Mo2AlInO8 (P-3m1), +0.5% (0001) biaxial strain | TPSS | strain energy E_s: 0.287 meV/atom | average in-plane stress (tensile positive): 0.794 GPa
AlPtTa (F-43m), -2.4% uniaxial deformation along [110] | r2SCAN | strain energy E_s: 7.839 meV/atom | stress along the uniaxial loading direction (positive for tension): -5.596 GPa